r2SCAN+rVV10 run on amorphous GeSe2, reaction Ge-Se + HCl → Ge-Cl + H-Se of one molecule with one Ge-Se bond, at one 2.44 Å bond picked for a low transition state, with the attacked Ge bonded to 2 Se, and the leaving Se to 2 Ge at an angle of 94° to the bond (remark: a learned potential made the glass) finished: zero-point correction to the energy of the molecule beside the bond before it reacts (relative to the free gas and the empty glass) = 0.03 eV